Computed values

formula, method, remark, SD over samples of the (+1/-1) charge-transition level between the most stable sites of each charge [eV]
interstitial H in amorphous In-Sn-Zn-O with an In:Sn:Zn atomic ratio of 3:1:2, DD-PBE0, "a learned potential made the glass; not checked against measurements; some of its traps are shallow in r2SCAN, and may ionise in a larger cell", 0.13